Relaxed structures from a DFT study of an O vacancy near the interface of amorphous La2O3 on amorphous HfO2

They can include metastable forms and reference structures, such as a clean host or a free molecule. Learned potentials proposed many of the starting structures, and made any amorphous part.

A periodic cell (Hf80La72O267, charge +1, net moment 1 μB), relaxed in HSE06:
419
Lattice="11 11 0 -11 11 0 0 0 24.8596" pbc="T T T"
La -9.038 9.148 0.093
La 1.983 9.228 0.075
O 4.45 6.164 0.284
Hf -1.396 7.144 0.318
La 1.209 15.679 0.278
O 4.436 17.156 0.311
Hf -1.339 18.107 0.315
O -2.731 13.177 0.359
O 8.285 13.199 0.368
La 1.096 4.75 0.457
O 0.497 7.544 0.812
O 0.592 18.317 0.828
La -3.414 10.524 0.944
La 7.598 10.561 0.902
O -10.219 10.843 0.904
O 0.743 10.892 0.886
La -6.495 12.967 1.015
La 4.384 12.941 1.081
La -3.366 15.314 1.436
O -2.075 19.548 1.427
O 0.286 2.929 1.55
La -3.434 4.389 1.454
O -2.216 8.479 1.501
O 5.945 8.583 1.545
O 0.267 14.067 1.496
O -1.433 5.555 1.593
O -5.096 8.582 1.58
O -1.56 16.702 1.78
O 2.885 8.529 2.038
O -8.157 8.553 2.06
O 5.991 11.601 2.243
O -5.026 11.585 2.333
O 3.762 14.774 2.38
O -6.97 14.581 2.523
La 3.985 5.873 2.714
O 1.496 5.619 2.887
O -4.645 16.689 2.948
La 4.033 16.96 2.852
La 0.746 0.759 3.003
La 0.752 11.746 2.995
O -4.628 5.76 3.07
O 3.243 11.776 3.139
La 0.786 7.858 3.197
La 4.574 9.749 3.171
La 0.714 18.91 3.24
La -6.455 9.689 3.269
La -3.27 18.651 3.297
O -1.59 11.161 3.408
O 9.494 11.274 3.414
O -2.884 3.498 3.521
La -3.319 7.71 3.51
La -0.44 4.156 3.616
O -2.9 14.454 3.561
La -0.378 15.255 3.711
O -7.838 11.562 3.801
O 1.543 16.843 3.778
La 7.515 12.258 3.993
La -3.457 12.239 4.094
O 6.786 9.476 4.412
O 1.082 9.912 4.397
O 0.854 20.899 4.437
O -1.205 7.752 4.454
O 0.975 13.551 4.528
La 3.484 13.714 4.516
O -1.286 18.771 4.451
O 1 2.566 4.561
O -4.524 9.326 4.623
La -7.552 13.735 4.655
O 4.135 5.07 4.975
O -7.207 8.118 4.998
O 4.256 15.906 5.049
O 4.002 8.391 5.059
La -4.515 15.583 5.072
La -4.416 4.503 5.295
O 5.759 13.265 5.259
La 9.71 10.072 5.619
O -5.214 13.319 5.602
O -3.695 17.606 5.636
La -1.048 10.004 5.652
O -0.916 4.332 5.836
O -3.652 6.627 5.862
O -0.844 15.437 5.913
La -8.581 10.519 6.024
La 2.759 10.371 6.172
O -2.503 11.782 6.199
O 8.412 11.975 6.177
La 2.476 17.29 6.24
O 0.835 7.45 6.546
La 6.073 8.489 6.466
La -1.295 6.483 6.64
La 2.904 6.515 6.563
La -5.426 8.015 6.588
La -1.479 17.595 6.592
O 2.862 12.976 6.724
O 0.625 18.658 6.666
O -8.246 12.823 6.788
La 0.424 2.643 6.935
La 0.557 13.594 6.924
O 5.106 10.557 7.128
O 0.671 10.778 7.102
O -10.589 10.872 7.102
O 8.437 8.826 7.306
La -4.304 12.019 7.533
La 6.584 12.327 7.464
O -1.643 8.734 7.629
O 1.769 4.475 7.701
O 1.704 15.525 7.682
O 3.14 8.694 7.825
O -7.743 9.142 7.758
O 4.223 17.083 7.81
O 6.355 14.689 7.852
O -4.837 9.79 7.974
O 4.482 5.537 8.055
La 3.912 14.542 8.193
La -7.217 14.334 8.347
La 0.715 8.846 8.52
La 0.828 19.915 8.559
O -1.288 5.781 8.923
O -1.701 17.487 8.987
O 5.908 8.111 9.125
O 0.622 13.352 9.295
O 0.318 2.404 9.369
La 4.472 10.007 9.362
O -6.233 12.254 9.383
La -2.99 9.045 9.466
La -6.66 9.967 9.543
O 7.324 11.182 9.517
O 4.496 12.472 9.524
La -3.382 4.986 9.58
O -4.546 7.243 9.626
La 8.121 8.743 9.588
O -3.298 11.543 9.586
La -3.075 15.876 9.756
La 0.702 4.99 9.894
La 4.178 6.624 10.026
O 1.875 7.049 9.966
O 2.194 10.317 10.007
La 0.741 15.932 9.98
O 1.811 18.145 9.993
O -8.878 10.356 10.089
La 9.537 11.946 10.148
La 4.184 17.454 10.101
O -0.755 20.61 10.18
O -0.717 9.631 10.31
La -1.131 11.979 10.28
O 2.853 3.76 10.431
O 2.921 15.122 10.372
O -2.543 3.027 10.51
O -1.484 14.639 10.615
La 2.265 12.449 10.652
La -9.094 12.445 10.852
O -5.004 15.107 11.109
O 5.826 15.265 11.151
La -4.791 12.78 11.301
La 6.249 12.901 11.264
O -7.016 8.524 11.56
O 3.988 8.559 11.59
La 1.43 8.835 11.741
O -3.099 16.915 11.824
La 1.388 19.782 11.784
O -2.85 5.57 12.044
O 0 1.375 12.208
O 8.351 12.069 12.204
O -2.576 12.259 12.166
O 4.443 5.853 12.345
O -0.142 7.148 12.311
O 7.646 9.425 12.342
O -3.293 9.583 12.281
O 0.182 12.386 12.265
O -7.145 12.581 12.295
O 0.977 4.66 12.383
O 3.872 12.661 12.377
O -0.15 18.117 12.399
O 1.016 15.692 12.459
O 4.389 16.878 12.494
La -1.552 3.259 12.802
La 3.163 3.868 12.812
Hf -4.604 5.134 12.914
La -1.293 14.26 12.942
La 3.177 14.887 12.865
Hf -4.617 16.125 12.873
La -2.291 7.668 12.992
La -2.285 18.631 13.149
O -9.011 10.743 13.197
O 2.063 10.68 13.232
O 7.122 14.226 13.345
Hf -6.712 7.702 13.373
Hf 4.261 7.672 13.356
O -3.77 14.312 13.374
O -4.696 7.201 13.643
O 2.257 7.455 13.562
Hf 7.961 10.857 13.634
Hf -2.916 10.988 13.614
O 6.004 11.712 13.609
O -4.946 11.777 13.581
O 2.267 18.528 13.622
O 6.251 7.15 13.702
Hf 0.743 6.153 13.767
Hf 0.798 17.186 13.873
Hf -7.161 11.378 13.971
Hf 3.894 11.351 13.983
Hf 0.343 0.606 14.117
O -1.113 9.884 14.123
O 9.845 9.896 14.139
Hf 0.464 11.575 14.155
O 4.423 9.412 14.436
O -6.581 9.469 14.425
O 5.235 15.34 14.525
O -5.776 15.36 14.487
O -1.384 1.615 14.583
O 1.406 2.255 14.567
O -1.371 12.508 14.57
O -0.42 4.546 14.675
O 1.365 13.29 14.659
O -0.368 15.583 14.752
O 2.392 5.009 14.861
O -3.146 5.781 14.893
O 2.414 16.037 14.924
O -3.072 16.828 14.87
O -0.723 7.221 14.971
O -6.794 12.989 15.038
Hf -4.698 13.434 14.956
Hf 6.276 13.39 14.99
O 4.193 12.963 15.083
O -0.655 18.255 15.057
O -3.337 8.979 15.43
O 4.471 7.037 15.495
O -6.48 7.071 15.481
O 7.664 8.945 15.452
O 7.506 11.73 15.67
O -3.485 11.766 15.658
Hf -4.386 7.142 15.762
Hf 6.569 7.102 15.774
Hf 1.115 3.679 15.905
O -8.259 10.877 15.919
O 2.729 10.853 15.909
Hf -1.278 8.924 16.04
Hf 1.155 14.71 16.013
O -2.953 3.272 16.072
Hf 4.119 4.875 16.128
Hf -1.587 5.453 16.124
O -2.924 14.3 16.077
Hf -1.26 19.951 16.081
O 0.005 11.015 16.201
O 10.994 11.002 16.181
Hf 4.161 15.888 16.158
Hf -1.579 16.452 16.181
Hf -7.026 9.121 16.425
Hf 3.961 9.095 16.423
O -5.858 11.038 16.506
O 5.141 11.007 16.5
Hf -1.699 12.438 16.671
Hf 9.281 12.456 16.662
O 2.89 3.414 16.845
O 0.418 5.657 16.857
O -5.553 14.018 16.864
O 5.461 13.998 16.892
O 2.943 14.426 16.891
O 0.423 16.669 16.913
O -2.309 7.202 17.028
Hf -4.151 10.271 17.047
Hf 6.847 10.239 17.059
O -2.283 18.196 17.076
O -0.29 2.893 17.157
O -5.061 5.57 17.236
O 2.245 8.364 17.194
O 5.769 8.437 17.228
O -5.216 8.468 17.23
Hf -7.228 12.527 17.163
Hf 3.775 12.508 17.181
O -0.307 13.91 17.178
O -5.061 16.56 17.218
O 2.251 19.38 17.188
O -2.152 10.429 17.422
O 8.845 10.436 17.442
O 3.355 6.019 17.642
Hf -9.537 10.349 17.558
Hf 1.454 10.33 17.553
O 3.361 17.054 17.649
O -0.146 8.925 17.72
O -0.131 19.94 17.754
Hf -3.887 14.648 17.859
Hf 7.123 14.66 17.864
O -2.233 4.893 18.022
O 1.854 12.37 18.042
O -9.136 12.366 18.059
O -2.248 15.885 18.058
O -3.104 12.797 18.204
O 7.92 12.819 18.221
Hf 1.433 6.583 18.29
O -7.498 10.307 18.271
O 3.496 10.316 18.265
Hf 1.451 17.619 18.313
O 1.428 4.516 19.012
Hf -6.149 6.245 18.986
Hf 4.838 6.247 18.976
O -4.739 10.323 18.997
O 6.258 10.303 19
O 1.435 15.498 19.012
O -0.866 1.048 19.147
O -0.883 12.039 19.112
O -6.382 12.69 19.14
Hf 0.583 2.634 19.164
Hf -2.104 6.513 19.191
O -2.521 8.493 19.228
O 8.482 8.508 19.244
O 4.623 12.676 19.154
Hf 0.579 13.617 19.171
Hf -2.109 17.525 19.197
Hf -1.142 9.993 19.318
Hf 9.868 10.011 19.339
O -0.139 6.946 19.636
O -10.053 10.297 19.577
O 0.927 10.291 19.563
O -4.143 6.511 19.655
O -4.145 17.513 19.662
O -0.137 17.95 19.663
O 4.454 15.552 19.848
O 4.452 4.556 19.852
Hf -6.519 10.797 19.947
Hf 4.478 10.782 19.948
O -3.972 14.41 19.861
O 7.038 14.422 19.87
O 2.727 6.645 20.078
O -6.209 7.934 20.099
O 4.792 7.943 20.081
O 2.719 17.637 20.1
Hf -4.311 8.627 20.152
Hf 6.695 8.621 20.173
O -1.049 3.3 20.321
Hf -2.561 12.842 20.334
O -1.057 14.278 20.314
Hf 8.455 12.859 20.358
Hf 2.432 4.684 20.826
O -2.508 10.747 20.785
O 8.498 10.751 20.802
O 1.723 13.599 20.85
Hf -5.746 13.839 20.792
Hf 5.272 13.838 20.793
Hf 2.439 15.665 20.825
O 1.715 2.624 20.854
O 3.152 9.647 21.144
O -7.824 9.649 21.175
O -1.928 5.875 21.282
O -0.657 9.113 21.252
O -1.925 16.852 21.289
O -0.638 20.116 21.251
O 5.738 9.946 21.414
O -5.248 9.962 21.411
O 0.65 5.214 21.514
Hf -9.754 9.948 21.484
Hf 1.224 9.939 21.474
O 0.652 16.197 21.516
O -4.286 12.678 21.631
O 6.719 12.682 21.646
O 4.132 12.049 21.662
O -6.87 12.061 21.656
Hf 3.618 7.659 21.833
O 7.596 7.948 21.82
O -3.445 7.958 21.812
Hf -0.181 7.022 21.945
Hf -7.386 7.639 21.852
Hf -0.169 18.015 21.928
O -7.28 14.497 22.044
O 3.736 14.493 22.028
Hf -0.87 4.035 22.286
Hf -0.888 15.026 22.265
O -4.891 15.231 22.306
O 6.118 15.242 22.31
O -1.9 2.196 22.423
O 1.543 8.129 22.435
O -1.906 13.178 22.415
O 1.55 19.116 22.426
Hf -3.643 5.948 22.485
Hf -2.442 9.579 22.546
Hf 8.604 9.571 22.544
Hf -3.643 16.935 22.48
O 3.014 5.856 22.563
O 2.994 16.834 22.596
O -5.623 6.683 22.701
O 5.397 6.697 22.681
O -9.89 11.436 22.706
O 1.101 11.422 22.705
Hf -8.54 13.044 22.846
Hf 2.487 13.004 22.813
Hf -6.007 10.709 23.119
Hf 5.018 10.722 23.126
O 0.639 3.116 23.394
O -2.602 4.406 23.403
O -1.328 8.076 23.353
O 0.642 14.111 23.366
O -2.611 15.382 23.407
O -1.246 19.095 23.373
Hf -3.731 13.563 23.462
Hf 7.277 13.577 23.493
Hf 4.484 4.777 23.607
O 4.127 8.828 23.646
Hf 4.514 15.77 23.615
O -0.385 5.765 23.665
O -6.894 8.824 23.663
O -0.407 16.724 23.661
O 6.716 9.449 23.833
O -4.307 9.439 23.85
O -1.921 10.707 24.016
O 9.091 10.736 23.989
O -7.609 11.619 24.135
O 3.384 11.574 24.132
O -4.921 11.975 24.198
O 6.073 11.992 24.208
O 3.067 3.448 24.431
O -3.584 6.622 24.445
O 3.076 14.382 24.371
O -3.549 17.63 24.427
La -0.51 1.43 24.596
Hf 5.71 7.752 24.618
La -0.536 12.438 24.58
Hf -5.316 7.747 24.659
O -5.137 14.621 24.76
O 5.86 14.63 24.777

A periodic cell (Hf80La72O267), relaxed in HSE06:
419
Lattice="11 11 0 -11 11 0 0 0 24.8596" pbc="T T T"
La -9.03 9.185 0.1
La 1.99 9.236 0.076
La 1.229 15.709 0.246
O 4.447 6.17 0.288
Hf -1.383 7.136 0.312
O 4.421 17.152 0.306
Hf -1.307 18.142 0.334
O -2.719 13.188 0.363
O 8.276 13.18 0.361
La 1.124 4.753 0.455
O 0.506 7.545 0.806
La -3.391 10.518 0.923
La 7.574 10.571 0.868
O -10.282 10.832 0.889
O 0.762 10.912 0.864
O 0.607 18.363 0.867
La -6.544 12.914 1.118
La 4.397 12.936 1.093
La -3.405 4.346 1.445
La -3.405 15.377 1.422
O -2.111 19.582 1.391
O 0.284 2.942 1.534
O -2.203 8.488 1.472
O 5.932 8.609 1.536
O 0.314 14.085 1.465
O -1.439 5.571 1.611
O -5.114 8.57 1.587
O -1.553 16.716 1.753
O 2.892 8.551 2.036
O -8.114 8.61 2.057
O -4.927 11.559 2.321
O 6.025 11.616 2.259
O 3.81 14.747 2.394
O -6.804 14.681 2.498
La 4.027 5.939 2.735
O 1.523 5.617 2.872
La 4.05 16.941 2.855
La -10.174 11.759 2.992
La 0.801 11.753 2.984
O -4.606 16.777 2.952
O -4.597 5.696 3.057
La 0.801 7.856 3.196
La 4.6 9.752 3.193
O -7.696 11.837 3.17
O 3.284 11.775 3.171
La -6.429 9.754 3.255
La -3.212 18.706 3.315
La 0.857 18.956 3.335
O -1.502 11.186 3.391
O -2.844 3.449 3.509
La -3.305 7.672 3.452
O 9.59 11.213 3.533
O -2.859 14.519 3.522
La -0.419 4.16 3.608
La -0.315 15.283 3.639
O 1.628 16.85 3.725
La 7.593 12.193 4.024
La -3.381 12.298 4.008
O -1.203 7.754 4.417
O 6.779 9.497 4.435
O 1.109 9.904 4.374
O -1.212 18.835 4.434
O 1.05 2.59 4.517
O -4.46 9.277 4.545
O -9.862 9.982 4.495
O 1.029 13.561 4.497
La 3.524 13.717 4.548
La -7.497 13.743 4.576
O 4.147 5.054 4.982
O -7.192 8.164 5.021
O 4.026 8.328 5.045
O 4.3 15.924 5.027
La -4.482 15.601 5.053
La -4.378 4.5 5.236
O 5.83 13.26 5.283
O -5.171 13.333 5.425
La -1.068 9.995 5.612
O -3.642 17.632 5.623
La 9.865 10.044 5.687
O -0.922 4.32 5.828
O -3.646 6.613 5.831
O -0.777 15.428 5.82
La 2.735 10.381 6.145
O -2.551 11.747 6.134
O 8.503 11.916 6.215
La -8.367 10.386 6.269
La 2.577 17.323 6.332
La 2.867 6.518 6.526
O 0.793 7.48 6.494
La 6.09 8.448 6.483
La -1.317 6.493 6.606
La -5.363 8.141 6.552
La -1.434 17.525 6.58
O 0.631 18.608 6.585
O -8.205 12.834 6.718
O 2.873 12.92 6.72
La 0.49 2.608 6.873
La 0.554 13.611 6.879
O -5.94 10.389 7.141
O 5.109 10.494 7.132
O 0.648 10.758 7.06
O -10.451 10.729 7.208
O 8.52 8.788 7.4
La -4.37 12.074 7.381
La 6.619 12.252 7.439
O -1.747 8.762 7.61
O 1.708 4.475 7.669
O 1.711 15.487 7.682
O 3.05 8.692 7.792
O -7.922 8.615 7.892
O 4.291 16.801 7.878
O 6.475 14.507 8.04
O 4.39 5.603 8.05
La -7.263 14.376 8.328
La 3.91 14.452 8.294
La 0.67 8.842 8.488
La 0.74 19.741 8.598
O -1.362 5.946 8.909
O -1.361 17.166 8.942
O -5.06 8.066 9.093
O 5.904 8.11 9.145
O 0.53 2.313 9.294
La 4.356 9.928 9.337
O 0.513 13.255 9.268
La -6.586 9.936 9.399
O -3.632 11.073 9.458
O 7.442 11.266 9.532
La -3.257 4.804 9.596
La -2.877 8.913 9.629
La 8.034 8.957 9.649
O -6.591 12.317 9.596
O 4.458 12.329 9.591
La -3.09 15.907 9.741
La 0.583 4.898 9.906
La 0.61 15.871 9.93
O 1.771 7.04 9.999
O -8.862 10.253 10.038
O 2.128 10.262 9.998
La 4.009 17.622 9.958
La 4.063 6.548 10.07
La -1.344 12.064 10.148
O 1.74 18.048 10.078
La 9.706 12.001 10.186
O -0.738 9.712 10.294
O -0.779 20.641 10.251
O 2.85 3.954 10.436
O 2.86 14.96 10.388
O -1.805 3.393 10.557
O -1.52 14.638 10.637
La 2.119 12.378 10.709
La -8.894 12.365 10.753
O 5.903 15.082 11.142
O -5.069 15.163 11.145
La -4.939 12.841 11.245
La 6.096 12.772 11.299
O 3.934 8.546 11.581
O -7.055 8.566 11.572
La 1.356 8.805 11.723
O -3.138 5.929 11.772
La 1.368 19.823 11.796
O -3.099 16.919 11.865
O 8.341 12.205 12.13
O -2.694 12.267 12.058
O 0.073 1.328 12.218
O 0.067 12.344 12.199
O 7.671 9.546 12.335
O -3.311 9.565 12.302
O 4.428 16.889 12.333
O 0.898 4.673 12.422
O 4.398 5.872 12.403
O -0.222 7.149 12.366
O -7.172 12.667 12.389
O 3.83 12.655 12.381
O 0.95 15.693 12.44
O -0.199 18.168 12.416
La 3.095 3.906 12.815
Hf -4.63 5.14 12.836
La 3.145 14.926 12.768
La -1.392 3.245 12.88
La -1.347 14.275 12.918
Hf -4.639 16.145 12.886
La -2.346 7.692 13.112
La -2.327 18.695 13.149
O -8.966 10.728 13.217
O 2.024 10.707 13.204
Hf -6.743 7.69 13.332
Hf 4.225 7.698 13.357
O -3.796 14.324 13.384
O 7.203 14.314 13.373
O 2.217 7.484 13.575
Hf -2.969 11.034 13.562
Hf 8.038 10.996 13.619
O -4.98 11.778 13.581
O 6.015 11.771 13.597
O 2.252 18.484 13.592
O -4.758 7.19 13.682
O 6.227 7.194 13.702
Hf 0.714 6.185 13.812
Hf 0.749 17.183 13.837
Hf -7.127 11.371 14.005
Hf 3.851 11.371 14.001
Hf 0.404 0.582 14.138
O -1.161 9.893 14.117
O 9.86 9.895 14.138
Hf 0.385 11.559 14.092
O -6.596 9.434 14.423
O 4.397 9.441 14.434
O -1.421 1.52 14.549
O -1.45 12.498 14.514
O -5.792 15.364 14.51
O 5.205 15.367 14.481
O 1.325 2.294 14.607
O 1.291 13.27 14.609
O -0.422 4.575 14.728
O -0.411 15.588 14.739
O 2.37 5.036 14.892
O -3.109 5.835 14.857
O 2.384 16.017 14.887
O -3.109 16.846 14.889
O -0.704 7.252 15.031
Hf -4.719 13.457 14.966
Hf 6.275 13.457 14.962
O -6.809 12.982 15.087
O 4.182 12.982 15.082
O -0.685 18.257 15.064
O -6.542 7.048 15.48
O 4.446 7.057 15.499
O -3.359 8.942 15.463
O 7.655 8.953 15.466
O -3.525 11.752 15.654
O 7.483 11.764 15.665
Hf -4.448 7.113 15.764
Hf 6.543 7.123 15.773
O -8.293 10.866 15.907
O 2.71 10.869 15.908
Hf 1.11 3.714 15.969
Hf 1.117 14.693 15.963
O -2.95 3.298 16.074
Hf 4.107 4.893 16.137
Hf -1.293 8.956 16.059
O -2.95 14.282 16.07
Hf 4.114 15.883 16.124
Hf -1.277 19.963 16.084
Hf -1.605 5.47 16.159
O -0.032 11.01 16.174
O 10.98 11.015 16.196
Hf -1.588 16.492 16.173
Hf -7.06 9.096 16.415
Hf 3.94 9.106 16.426
O -5.891 11.004 16.485
O 5.115 11.015 16.496
Hf -1.739 12.442 16.642
Hf 9.268 12.456 16.672
O 2.897 3.425 16.865
O 0.399 5.661 16.899
O -5.552 14.016 16.887
O 5.442 14.023 16.874
O 2.896 14.42 16.869
O 0.415 16.654 16.902
Hf -4.177 10.246 17.03
Hf 6.828 10.256 17.04
O -2.3 7.202 17.071
O -2.281 18.219 17.093
O -0.316 2.897 17.169
O -5.075 5.567 17.209
O -5.259 8.441 17.227
O 2.219 8.375 17.196
O 5.749 8.455 17.226
Hf -7.231 12.525 17.178
Hf 3.762 12.521 17.173
O -0.319 13.883 17.162
O -5.081 16.573 17.222
O 2.223 19.373 17.2
O -2.183 10.448 17.433
O 8.823 10.448 17.44
Hf 1.433 10.347 17.548
Hf -9.55 10.353 17.567
O 3.345 17.034 17.643
O 3.341 6.037 17.654
O -0.166 8.953 17.735
O -0.15 19.961 17.76
Hf -3.886 14.653 17.866
Hf 7.105 14.662 17.864
O -2.254 4.889 18.044
O 1.842 12.369 18.047
O -2.255 15.898 18.043
O -9.148 12.378 18.051
O -3.08 12.819 18.212
O 7.897 12.82 18.213
Hf 1.428 6.598 18.314
O -7.516 10.315 18.269
O 3.479 10.316 18.263
Hf 1.438 17.593 18.313
O 1.423 4.511 19.018
Hf -6.164 6.249 18.973
Hf 4.829 6.241 18.986
O -4.762 10.311 18.982
O 6.245 10.308 18.989
O 1.423 15.505 19.018
O -0.888 1.058 19.13
O -6.387 12.685 19.149
O 4.616 12.684 19.142
Hf 0.576 2.633 19.178
Hf -2.117 6.523 19.194
O -2.529 8.504 19.242
O -0.877 12.039 19.168
Hf 0.566 13.623 19.167
Hf -2.117 17.532 19.196
O 8.475 8.514 19.254
Hf -1.15 10.003 19.336
Hf 9.854 10.021 19.338
O -4.157 6.519 19.628
O -10.068 10.325 19.584
O 0.929 10.284 19.565
O -0.147 6.961 19.652
O -4.155 17.515 19.651
O -0.145 17.95 19.654
O 4.451 15.556 19.841
O 4.437 4.551 19.86
Hf -6.532 10.794 19.95
Hf 4.466 10.788 19.938
O -3.981 14.408 19.866
O 7.03 14.425 19.868
O 2.712 6.641 20.093
O -6.22 7.928 20.102
O 4.778 7.937 20.085
O 2.715 17.634 20.097
Hf -4.325 8.628 20.152
Hf 6.679 8.624 20.162
O -1.052 3.301 20.325
O -1.066 14.301 20.31
Hf -2.562 12.849 20.353
Hf 8.446 12.866 20.356
Hf 2.427 4.676 20.841
O -2.534 10.747 20.789
O 8.492 10.764 20.799
O 1.721 13.607 20.84
Hf -5.749 13.839 20.806
Hf 5.263 13.841 20.787
Hf 2.431 15.669 20.828
O 1.714 2.618 20.859
O -7.84 9.644 21.164
O 3.153 9.65 21.153
O -0.646 20.118 21.244
O -1.938 5.869 21.291
O -0.663 9.127 21.26
O -1.932 16.862 21.292
O -5.261 9.963 21.409
O 5.733 9.956 21.399
O 0.639 5.213 21.51
Hf 1.224 9.944 21.475
Hf -9.764 9.95 21.486
O 0.646 16.207 21.515
O -4.293 12.679 21.648
O 6.709 12.683 21.639
O -6.877 12.057 21.662
O 4.123 12.057 21.65
Hf 3.609 7.649 21.845
O -3.459 7.95 21.806
O 7.576 7.95 21.81
Hf -0.185 7.024 21.943
Hf -7.393 7.639 21.855
Hf -0.178 18.023 21.928
O 3.735 14.5 22.026
O -7.284 14.491 22.06
Hf -0.873 4.039 22.294
Hf -0.898 15.037 22.262
O -4.9 15.241 22.297
O 6.125 15.238 22.309
O -1.913 2.205 22.413
O 1.536 8.131 22.437
O -1.906 13.189 22.412
O 1.542 19.119 22.428
Hf -3.644 5.949 22.502
Hf -2.452 9.576 22.541
Hf 8.592 9.57 22.533
Hf -3.654 16.94 22.486
O 3.003 5.847 22.577
O 2.985 16.833 22.602
O -5.628 6.675 22.703
O 5.384 6.699 22.683
O -9.9 11.435 22.71
O 1.1 11.436 22.693
Hf 2.485 13.008 22.812
Hf -8.536 13.035 22.864
Hf -6.006 10.717 23.127
Hf 5.005 10.72 23.113
O -1.346 8.061 23.343
O 0.64 3.117 23.389
O -2.601 4.403 23.426
O 0.647 14.126 23.352
O -2.615 15.389 23.405
O -1.259 19.101 23.368
Hf -3.742 13.563 23.489
Hf 7.268 13.574 23.482
Hf 4.488 4.758 23.631
O 4.118 8.83 23.642
Hf 4.518 15.767 23.615
O -0.379 5.763 23.668
O -6.893 8.822 23.655
O -0.401 16.746 23.664
O -4.306 9.432 23.846
O 6.701 9.453 23.815
O -1.905 10.718 23.988
O 9.07 10.756 23.957
O -7.624 11.595 24.134
O 3.38 11.576 24.124
O -4.928 11.969 24.216
O 6.06 11.993 24.197
O 3.065 3.43 24.45
O 3.083 14.381 24.371
O -3.567 17.632 24.427
O -3.595 6.62 24.455
La -0.515 1.431 24.592
Hf 5.704 7.754 24.62
La -0.53 12.458 24.579
Hf -5.327 7.744 24.662
O -5.13 14.622 24.745
O 5.861 14.628 24.773
